First-principles data

Within r2SCAN, cubic Pd5Se8 (F-43m) is found to have an rms vibrational amplitude of palladium along a single axis at T = 0 K of 0.037 angstrom and an rms vibrational amplitude of selenium along a single axis at T = 0 K of 0.042 angstrom.
hexagonal lanthanum(III) bromide (600 K) was studied in r²SCAN+rVV10, where its cubic force at classical thermal amplitudes (% of harmonic) equals 25, its 100 × τ_4ph⁻¹/τ_total⁻¹ for heat-carrying modes equals 11 and its tunnelling contribution as a percentage of thermal conductivity equals 24.
Within r²SCAN+U, CoSn(BO3)2 (R-3) (at 600 K) is found to have a frequency at which the normalised accumulated lattice thermal conductivity for 100 nm crystallites reaches 50% of 109 cm-1 and a frequency at which the normalised accumulated lattice thermal conductivity for 100 nm crystallites reaches 90% of 278 cm-1.
Within HSE06 with spin–orbit coupling, CB electrons in tetragonal YAgCr2O8 (I-4) is found to have a maximum power factor per unit relaxation time (PF/τ) at 300 K of 7.4 ×10¹⁰ W/(m K² s), a maximum power factor per unit relaxation time (PF/τ) at 600 K of 16 ×10¹⁰ W/(m K² s) and a maximum power factor per unit relaxation time (PF/τ) at 900 K of 23 ×10¹⁰ W/(m K² s).
Within PBEsol+U, monoclinic SRO (Cm) is found to have a centre of the most intense infrared absorption band of 431 cm-1, a band strength A of the most intense IR absorption of 1149 km/mol, a ΣI_IR of 5634 km/mol and a highest longitudinal-optic (LO) polar mode frequency of 732 cm-1.
hexagonal LaPdHg (P-62m) was studied in r2SCAN, where its Tc (μ* = 0.10) equals 1.4 K and its Tc (μ* = 0.16) equals 0.49 K.
Within r2SCAN, tetragonal LiBiPd2O4 (P4/nmm) (600 K) is found to have a v_median of heat carriers along the axis of largest κ of 1.5 km s⁻¹ and a median heat-carrier lifetime in the most thermally conductive direction of 17 ps.
Within r²SCAN+U, tetragonal Cs2V5O13 (I4mm) is found to have a vibrational free energy at 50 K of 69 meV atom⁻¹, a vibrational free energy at 100 K of 66 meV atom⁻¹, a vibrational free energy at 200 K of 51 meV atom⁻¹, a vibrational free energy at 298 K of 29 meV atom⁻¹, a vibrational free energy at 600 K of -74 meV atom⁻¹ and a vibrational free energy at 1000 K of -264 meV atom⁻¹.
orthorhombic AgMnTiS4 (Imma) was studied in r2SCAN (remark: has imaginary modes; may be too low, without LO-TO splitting), where its max. phonon frequency equals 376 cm-1.
monoclinic YAsP4 (P21/m) (300 K) was studied in r2SCAN, where its frequency at which the normalised accumulated lattice thermal conductivity for 100 nm crystallites reaches 50% equals 77 cm-1 and its frequency at which the normalised accumulated lattice thermal conductivity for 100 nm crystallites reaches 90% equals 146 cm-1.
Within HSE06 with spin–orbit coupling, holes in MgS (R3m) is found to have a thermoelectric power (TEP) at 300 K with doping of 1e+18 per cubic centimetre of 586 μV/K, a thermoelectric power (TEP) at 300 K with doping of 1e+19 per cubic centimetre of 390 μV/K, a thermoelectric power (TEP) at 300 K with doping of 1e+20 per cubic centimetre of 214 μV/K and a thermoelectric power (TEP) at 300 K with doping of 1e+21 per cubic centimetre of 103 μV/K.
Within HSE06 with spin–orbit coupling, hole transport in orthorhombic Sr2YAlS5 (Cmc21) is found to have a thermoelectric power (TEP) at 300 K with doping of 1e+18 per cubic centimetre of 508 μV/K, a thermoelectric power (TEP) at 300 K with doping of 1e+19 per cubic centimetre of 313 μV/K, a thermoelectric power (TEP) at 300 K with doping of 1e+20 per cubic centimetre of 138 μV/K and a thermoelectric power (TEP) at 300 K with doping of 1e+21 per cubic centimetre of 48 μV/K.